crystal  space group  case  theory  result
Mo₂ReTe₈Ti  Pmm2  -  rev-vdW-DF2  density of states within about 0.4 eV of the Fermi energy 0.304 states/eV per atom
MoS₈VW₂  P3m1  1 GPa  SCAN  density of states within about 0.4 eV of the Fermi energy 0.102 states/eV per atom; near-EF spin polarization -41.11 %; largest local magnetic moment (spin contribution) 0.952 μ_B
Ag₂CuIn  P3m1  -  BLYP  density of states within about 0.4 eV of the Fermi energy 0.288 states/eV per atom
CoHf₆Ni₃Si₆  Cm  -  SCAN  density of states within about 0.4 eV of the Fermi energy 0.497 states/eV per atom